Task: estimate the GGA-PBEsol result for perovskite-type BaTiO3 in which lanthanum replaces 3 of the barium atoms and aluminum replaces 3 of the titanium atoms in 8 formula units (one SQS supercell relaxed to zero stress, Cm symmetry) (remark: not checked against measurements).
Answer: lowest Γ-point optical phonon frequency (40-atom cell, no LO-TO splitting) 44 cm-1 and maximum zone-center optical frequency ω_max for the 40-atom cell excluding LO-TO splitting 796 cm-1

Task: estimate the HISS result for missing O atom with S added, near the boundary of amorphous Al2O3 on amorphous InGaZnO4 (0.7 Å into the a-InGaZnO4 from interface 2) (remark: one site in one model; a lower structure may be missing; the passivant doesn't stay bonded at the defect; includes a wider rearrangement of the stack; an unsure charge correction; its depth differs with its charge; not checked against measurements).
Answer: ΔEr of passivation with orthorhombic S8 as source (ΔEr < 0 exothermic), EF = midgap of a-InGaZnO4 -5.09 eV and ΔE for passivation by H2S with H2 released, negative if exothermic, EF at mid-gap of a-InGaZnO4 -4.60 eV

Q: What does RPBE on r2SCAN geometries give for one impact of a neutral 25 eV N atom on reconstructed bare β-Si3N4(0001) (impacting along the normal, with in-plane distances of 1.78 Å from N (0.8 Å below the surface top) and 0.46 Å from Si (1.9 Å below the surface top), at 0 K) (remark: not checked against measurements; one trajectory, not a mean)?
A: The permanent energy change from the N impact (relaxed slab with the N and any ejected species at rest, vs. untouched slab and free projectile) is -1.77 eV.

Q: What does LAK on r2SCAN geometries give for an In atom (bonded to 6 O; 2.61 Å from the defect) at interstitial H (charge +1; as a hydroxyl; nearest metals In at 2.6 Å, In at 2.7 Å, In at 2.8 Å, In at 2.9 Å and In at 3.0 Å) in amorphous In-Zn oxide (In:Zn = 5:1) (remark: such values missed their lab check, which had only other elements; a learned potential made the glass)?
A: The indium-115 quadrupolar coupling C_Q is 243 MHz.

Q: What does r2SCAN on HSE06 geometries give for the complex formed by lanthanum replacing hafnium and fluorine replacing oxygen in ordered Hf0.5Zr0.5O2 [Pc] (polar orthorhombic phase, Hf and Zr in alternate (001) planes, charge -1, spin 1/2, on the O site with 1 Hf and 2 Zr at a mean 2.11 Å, about C1 symmetry, nucleus: Hf with 7 O at 2.05 to 2.25 Å, 3.21 Å from the atom with the most spin)?
A: The atomic spin population (Voronoi partitioning) is 0.106 electrons.

Q: What does GGA-PBEsol give for F diffusion along the coincidence interface of Ru(0001) with Si-terminated 3C-SiC(111) (4:3 supercell match, relative rotation 30°, with the strain (1.4% and 1.4%) applied to SiC) (remark: the same calculation in r2SCAN missed its lab check; an idealized interface; not relaxed in its magnetic state)?
A: The excess energy of the F_Ru–V_Ru defect complex over the most favorable F state there is 0.93 eV.

Task: estimate the rev-vdW-DF2 result for the reaction Ni(Me-amd)2* → Ni(CH3NC(CH3)NCH2)(Me-amd)* + H* on Al/Ni-terminated NiAl(110) precovered with 2.4 Me-amd per nm² (1.64 nm² cell, Me-amd: N,N'-dimethylacetamidinate) (remark: this method missed its lab check on clean surfaces' barriers; any barrier to entering the layer is left out).
Answer: ETS relative to the gas-phase reactant -0.49 eV

Q: What does rev-vdW-DF2 give for Mn-for-Ti substitution at one site 4.2 Å below the TiN(100) surface?
A: The height of Mn relative to the top atomic plane of the clean surface is -4.30 Å, the off-site displacement of Mn is 0.06 Å, the nearest Mn–N separation is 2.10 Å, the nearest Mn–Ti separation is 2.96 Å, the Bader charge on Mn is 1.23 e and the change in the total magnetic moment of the slab is 3.8 Bohr magnetons.

Task: estimate the rev-vdW-DF2 result for solid Ti2(C8H14NO2)2(OiPr)6 (C8H14NO2 has SMILES COCCN=C(C)C=C(C)[O-]) (hypothetical molecular solid isotypic with the zirconium analogue, P-1, Z(primitive) = 1).
Answer: mean bond length ⟨d(Ti–O)⟩ 1.969 Å, mean bond length ⟨d(Ti–N)⟩ 2.235 Å, average bridged Ti–Ti distance 3.380 Å, minimum intermolecular C–H distance 2.67 Å, closest approach of hydrogen atoms in different molecules 2.23 Å and minimum intermolecular O–H distance 2.62 Å

Q: What does ωB97X-D3(BJ) give for the transition state of the gas-phase silylation Cu(dmap)2 + SiH2Cl2 → Cu(SiHCl2)(dmap) + Hdmap (doublet path, step 2 of 2; Hdmap: 1-dimethylamino-2-propanol, dmap: 1-dimethylamino-2-propoxide)?
A: The hydrogen–oxygen distance for the bond that the reaction forms is 1.02 Å and the MBO of the H–O bond that forms in the reaction is 0.75.

Task: estimate the r2SCAN+rVV10 result for the band of the bend of CH bonded to two C and Hf (mixed with the C-C stretch of CH bonded to two C and Hf; the highest in wavenumber of 6 such; one mode per cell) at the reacting site after the step Si-H* + Hf(MeCp)2Me(OMe) → Si-Hf(MeCp)2(OMe)* + CH4 on H/Si(100)-(2×1) at 1 ML coverage (one H on each dimerized Si) (cell area 1.2 nm²) (remark: the product may have lower forms).
Answer: harmonic vibrational frequency 1431 cm-1 and ω_harm (D in place of H) 1347 cm-1

Task: estimate the optB86b-vdW result for a bilayer of GaSe-type Ga2SeTe (Te-Ga-Ga-Se from the bottom) on ZrSe2 in AbC CaaC stacking (stacking notation starts at the bottom, capitals mark anions, common in-plane lattice imposed on the layers) (remark: not checked against measurements; rough, as the gap is nearly or fully closed).
Answer: change in electrostatic potential from the bottom vacuum to the top vacuum 34.1 mV

Q: What does rev-vdW-DF2 give for the band of the O-H stretch of hydrogen-bonded OH bonded to two Zn (one mode per cell) at the reacting site before the step O-H* + O-AlMe2* → (O)2AlMe* + CH4 (earlier: AlMe3 monomer binds at O-H and loses Me as CH4) on amorphous InGaZnO4 with 6.9 OH per nm² (1.2 nm² cell) (remark: such values missed their lab check in r2SCAN+rVV10; one small patch, and a learned potential made the glass)?
A: The harmonic vibrational frequency is 3361 cm-1.

Q: What does ωB97M-V/SMD//B3LYP-D4 give for the NH3-facilitated splitting of the Si–N linkage of Si(NHSiH3)2(NH2)-NH2 (a molecular model of silicon nitride) by water in aqueous media (associative pathway, 3 additional explicit waters, etchant concentration 1 mol/L) (remark: this method missed its lab check; the change with temperature is unreliable; ωB97M-V's Si-N barriers are far below those from measured etch rates)?
A: The activation free energy at 80 °C (largest rise from the reactants or any earlier minimum) is 85.6 kJ mol⁻¹ and the lg(k/s⁻¹) per bond from Eyring theory at 80 °C and c(etchant) = 1 mol/L is 0.2.

Task: estimate the r2SCAN on r2SCAN+rVV10 geometries result for one He atom in a-TiSi2O6 (at one cell's bottleneck, in a ring of 3 Ti, 3 Si and 6 O atoms, centred 2.26 Å from the nearest atom of the undisturbed glass, closest contact He to O 2.40 Å) (remark: not checked against measurements; a learned potential made the glass; counted from a lower form of the glass).
Answer: diffusion barrier (highest point on the lowest-barrier path through the glass, relative to the lowest-energy site) 0.29 eV

Task: estimate the r²SCAN result for an extra Co atom in amorphous Y2Si2O7 (charge +2, Fermi level at mid-gap, mean over cells' lowest sites) (remark: not checked against measurements; a learned potential made the glass).
Answer: E_sol (ref. bulk Co) 1.30 eV and formation energy with μ_Co set to the energy of an isolated Co atom -3.33 eV

Task: estimate the rev-vdW-DF2 result for the band of the antisymmetric Hf-O stretch of O bonded to three Hf (the 2nd highest in wavenumber of 3 such; one mode per cell) at the reacting site after the step O-H* + O-HfCl3* → (O)2HfCl2* + HCl (earlier: HfCl4 binds at O-H and loses Cl as HCl; one surface proton had also moved) on hydroxylated m-HfO2(001) surface at a bridging OH coverage of 7.6 nm⁻² (cell area 1.1 nm²) (remark: not checked against measurements; the product may have lower forms).
Answer: absolute IR intensity A per cell (E-field perpendicular to the surface) 0.6 km/mol

Task: estimate the HSE06-D3(BJ) on r2SCAN+rVV10 geometries result for a bilayer of GaSe-type GaInSe2 (Se-Ga-In-Se from the bottom) on GaSe-type GaInSe2 (Se-In-Ga-Se from the bottom) in AbbA AbbA stacking (atomic planes listed from the bottom, A/B/C for anions and a/b/c for cations) (remark: not checked against measurements; sensitive to the layer spacing, which this method didn't relax).
Answer: stacking energy relative to AbbA BccB 122.18 meV per unit cell

Task: estimate the r2SCAN ΔSCF result for aluminum replacing zinc in zinc-blende ZnS (charge +1, atom: Zn with 4 S at 2.32 to 2.40 Å, 3.8 Å from the defect) (remark: such values missed their lab check, which had only other elements).
Answer: Zn 2p binding energy shift with respect to the pristine bulk 0.46 eV, initial-state contribution to the Zn 2p core-level shift relative to the perfect crystal 0.45 eV and core-hole screening component of the zinc 2p XPS chemical shift vs. the defect-free crystal 0.01 eV

Task: estimate the r²SCAN result for an In atom (bonded to 5 O; 2.83 Å from the defect) at an O vacancy (charge +2; the missing O was bonded to 2 In and 1 Ga; nearest metals Ga at 1.9 Å, In at 2.5 Å, In at 2.8 Å, In at 3.2 Å and In at 3.6 Å) in amorphous ternary oxide containing indium and gallium in a mole ratio of 2 to 1 (remark: such values missed their lab check, which had only other elements; a learned potential made the glass; includes a lasting rearrangement of the glass).
Answer: indium-115 quadrupolar coupling C_Q 197 MHz and ηQ 0.56

Q: What does HSE give for an In vacancy near the interface of Al2O3 on cation-terminated In0.5Ga0.5As(001) (6.4 Å into the In0.5Ga0.5As from interface 2, the lower cation-terminated (001) face of In0.5Ga0.5As against Al2O3, at a site bonded to 4 As) (remark: one site in one model; the defect moves or rebonds away from this site; this method missed its lab check; includes rebonding)?
A: The mass-weighted atomic displacement on charge capture or emission, ΔQ (+3/+1) is 35.5 amu^½ Å.

Task: estimate the transition-state theory with Eckart tunneling on r2SCAN-D4//ωB97X-D3(BJ) result for the gas-phase acac-for-silyl exchange Co(acac)2 + SiH2Cl2 → Co(SiHCl2)(acac) + Hacac (Hacac: acetylacetone (enol), acac: acetylacetonate) (remark: not checked against measurements).
Answer: log₁₀ of the rate coefficient in cm³ molecule⁻¹ s⁻¹ at 100 °C in the high-pressure limit -31.0, log₁₀ of the rate coefficient in cm³ molecule⁻¹ s⁻¹ at 200 °C in the high-pressure limit -27.5, log₁₀ of the rate coefficient in cm³ molecule⁻¹ s⁻¹ at 300 °C in the high-pressure limit -25.3 and log₁₀ of the rate coefficient in cm³ molecule⁻¹ s⁻¹ at 400 °C in the high-pressure limit -23.7

Q: What does ωB97X-D3(BJ) give for gaseous Hf(OMe)4(py)⁻ (doublet, anion of: tetramethoxo(pyridine)hafnium)?
A: The zero-point energy correction is 6.866 eV.

Task: estimate the PBE0-D3(BJ)//ωB97X-D3(BJ) result for gas-phase ligand exchange between SiH2I2 and SiCl4 to form SiHClI2 and SiHCl3 (remark: not checked against measurements).
Answer: molar reaction enthalpy ΔrH at T = 298 K -1.4 kJ mol⁻¹